DFT (r2SCAN) run on Rb2PtCl2F4 (I4/mmm) finished: energy separation between the two highest valence bands = 0.00 eV
r2SCAN+rVV10 run on CsLiGeP2 (C2/m) finished: Vzz at the Cs nucleus = 12.5 ×10²¹ V/m², asymmetry parameter of the electric field gradient at Cs = 0.25, Cs quadrupolar coupling constant CQ (absolute value) = 1.04 MHz, highest zero-field quadrupole resonance frequency of the Cs nuclei = 0.221 MHz, Vzz at the Li nucleus = -0.088 ×10²¹ V/m², asymmetry parameter of the electric field gradient at Li = 0.37